First-principles data

Ac2AsF2Pm2S2 (space group #166) by r2SCAN+rVV10 -> density 7.25 g/cc, density of states at the Fermi level 0.338 per eV per atom
Cr2F6InK (space group #97) by r2SCAN+U -> density 4.11 g/cc, decomposition energy (negative if stable) 89 meV/atom
F6MnRe (space group #146) by r2SCAN+U -> density 4.88 g/cc, decomposition energy (negative if stable) 102 meV/atom
ThOS (space group P4/nmm) by DFT-PBE -> density 8.66 g/cc, decomposition energy (negative if stable) -88 meV/atom, cohesive energy Ec 7.19 eV/atom; vs observed: density = 8.78 g/cm³ (tetragonal)